With PBEsol, we obtain for CuGeTa [No. 129] a density of electronic states g(E) within roughly 0.2 eV on either side of the Fermi level of 0.208 states/eV per atom, a polycrystalline shear modulus in the Voigt-Reuss-Hill approximation of 76.56 GPa, a VRH Young's modulus of 202.8 GPa, an elastic stiffness coefficient c11 of 269.0 GPa, an elastic stiffness coefficient c12 of 184.1 GPa and an elastic stiffness coefficient c13 of 135.2 GPa. With PBEsol, we obtain for CoSiZn [No. 11] a density of electronic states g(E) within roughly 0.2 eV on either side of the Fermi level of 0.445 states/eV per atom, a polycrystalline shear modulus in the Voigt-Reuss-Hill approximation of 69.93 GPa, a VRH Young's modulus of 178.8 GPa, a Hill-averaged Poisson ratio of 0.278, a polycrystalline longitudinal sound velocity of 5.990 km s⁻¹ and a S-wave velocity of the polycrystalline material of 3.321 km s⁻¹.